Calculated properties

[r2SCAN] amorphous InGaZnO4 (cooled at 3 K/ps), O atom (bonded to 1 In, 1 Ga and 2 Zn; 3.05 Å from the defect) at interstitial H (charge -1; as H on metal; nearest metals In at 1.8 Å, Zn at 1.9 Å, Zn at 2.1 Å, Zn at 2.3 Å and In at 3.2 Å) (remark: such values missed their lab check; a learned potential made the glass; usually not the lowest form at this charge; includes a lasting rearrangement of the glass): quadrupole coupling C_Q of ¹⁷O = -3.87 MHz, field-gradient asymmetry η = 0.88